First-principles data

Q: What does a mean-field microkinetic model on RPBE//rev-vdW-DF2 (worse than guessing on published processes) give for thermally activated ALD of Rh on rhodium (111) with a RhCl₃ half-cycle followed by the AlH₃(N(CH₃)₃) half-cycle (doses: 10 Pa for 2 s then 100 Pa for 10 s, with 5 s purges) (remark: this model missed its lab check; some by-products' volatility is assumed; saturation is unsure, as dense layers rebuild the surface; unlimited, CVD-like growth from an endless supply of gas, off the film's composition, with solid C favoured; the co-reactant alone keeps depositing its own metal)?
A: The net per-cycle Rh growth at 300 °C is 56 atoms/nm² and the net per-cycle Rh growth at 400 °C is 500 atoms/nm².

Q: What does r2SCAN+rVV10 give for the reaction Si-N + H2O → Si-OH + H-N of one molecule with one Si-N bond in amorphous hydrogenated silicon nitride (SiN:H) with 20 atomic percent hydrogen (simulation cell Si₄₄N₆₂H₂₆) (single representative site, originally r(Si–N) = 1.71 Å, 4 N on the target Si, 3 Si on the leaving N, angles to the bond 111°/131°, molecule alongside prior to reaction) (remark: the glass is a bond-switching model)?
A: The partial charge of the attacked silicon from Bader analysis is 3.09 e, the partial charge (Bader) on the leaving N is -2.32 e, the Bader charge on the O atom of the molecule is -1.28 e and the Bader effective charge of the H atom that undergoes transfer is 0.60 e.

Q: What does RPBE-D3//r2SCAN+rVV10 give for CoCp(CO)2 adsorbed on amorphous HfO2 with 6.7 OH per nm² (adsorbed as the whole molecule, 0.84 per square nanometre) (remark: not checked against measurements; one small patch, and a learned potential made the glass)?
A: The adsorption energy, negative when adsorption is favourable is -0.89 eV.

Q: What does r2SCAN+rVV10 give for the band of the bend of SiH bonded to two Cl and O (mixed with the skeletal bend at SiH bonded to two Cl and O; the higher in wavenumber of 2 such; one mode per cell) at the reacting site after the step O-H* + SiHCl3 → O-SiHCl2* + HCl on amorphous SiO₂ surface model (OH coverage = 4.1 nm⁻²) (cell area 1.5 nm²) (remark: such values missed their lab check in r2SCAN+rVV10; one small patch, and a learned potential made the glass; the product may have lower forms)?
A: The harmonic normal-mode frequency is 848 cm^-1.

Task: estimate the DFT (r2SCAN) result for an O atom (bonded to 1 In, 1 Ga and 1 Zn; 1.90 Å from the defect) at interstitial H (charge -1; as a hydroxyl; nearest metals Zn at 2.4 Å, Zn at 2.5 Å, Zn at 2.6 Å, In at 3.1 Å and Ga at 3.3 Å) in reduced-density amorphous InGaZnO₄ (ρ = 5.24 g cm⁻³) (remark: such values missed their lab check; a learned potential made the glass; metals trap two of the electrons, and in HSE06 such forms are almost never as stable as charge +1; includes a lasting rearrangement of the glass).
Answer: oxygen-17 quadrupolar coupling C_Q -3.56 MHz and EFG tensor asymmetry 0.82

Task: estimate the optB88-vdW//rev-vdW-DF2 result for the reaction CH2C* → CHC* + H* on Si-terminated ZrSi2(021) (axes c < a < b) (remark: not checked against measurements).
Answer: reaction energy relative to isolated adsorbed species, without coadsorbate interactions 0.00 eV

Task: estimate the CCSD(T)//ωB97X-D3(BJ) result for the gas-phase dissociative electron attachment e⁻ + CoOBr2 → CoBr2 + O⁻ (remark: not checked against measurements; some of this molecule's thresholds have a large triples correction).
Answer: Eth (thermochemical, 0 K) 0.71 eV

Q: What does r2SCAN on r2SCAN+rVV10 geometries give for a C atom (in CH; bonded to H, and to O and Ir of the surface) of reacted CH2 (split into CH (on Ir and O) and H (on Ir)) on Ir(111) with one fcc-bound O atom per four top-layer Ir atoms (2×2 periodicity) (coverage = 0.98/nm2) (remark: other products may be lower)?
A: The ground-state partial charge on C from Bader analysis is 0.73 e, the atoms-in-molecules (AIM) charge on C with the core vacancy present and its charge counted is -0.16 e and the Bader electron gain ΔN of the adsorbate in response to core ionization (overestimates the transferred charge) is 1.58.

Task: estimate the rev-vdW-DF2 result for the CH₃CH(CH₃)O-covered Si-terminated C49-TiSi₂(021) surface (cell axes a < c < b) (surface cell area 1.36 nm²).
Answer: φ (coverage 0.7 nm⁻²) 4.38 eV, adsorbate Bader charge, averaged over the adlayer, at 0.7 adsorbates/nm² -0.81 e, φ (coverage 1.5 nm⁻²) 3.91 eV, adsorbate Bader charge, averaged over the adlayer, at 1.5 adsorbates/nm² -0.82 e, φ (coverage 2.2 nm⁻²) 3.58 eV and adsorbate Bader charge, averaged over the adlayer, at 2.2 adsorbates/nm² -0.83 e

Q: What does ωB97M-V/SMD//B3LYP-D4 give for the aqueous cleavage of the Si-H bond of Si(OH)F2-H by OH⁻ (3 further explicit waters, etchant at 1 mol/L, associative path) (remark: this method missed its lab check)?
A: The gas-phase electronic component of the free-energy barrier at 25 °C is 84.8 kJ/mol, the implicit solvation term in ΔG‡ (25 °C) is 12.6 kJ/mol, the ΔZPE term of the free-energy barrier ΔG‡ at 25 °C is -19.1 kJ/mol, the thermal enthalpy term in the activation free energy at 25 °C is 0.8 kJ/mol and the entropic barrier −TΔS‡ at 25 °C is -5.0 kJ/mol.

Q: What does PBE0-D3(BJ)//ωB97X-D3(BJ) give for gaseous AlCl2(OSiH3) (name: dichloro(siloxo)aluminium) (remark: not checked against measurements)?
A: The vertical ionization potential is 10.87 eV, the adiabatic IP is 10.49 eV, the electron affinity E(optimized neutral) − E(optimized anion) is 1.24 eV and the VDE (anion) is 2.61 eV.

Q: What does r2SCAN+rVV10 give for a Cl atom (bonded to Ga of the surface) of reacted BCl3 (split into BCl2 (on N) and Cl (on Ga)) on clean (10-10)-oriented GaN surface (coverage = 1.01/nm2) (remark: other products may be lower)?
A: The r(Cl_ads–Ga_surf) is 2.18 Å and the z coordinate relative to the highest non-hydrogen atom of the slab without adsorbate is 2.2 Å.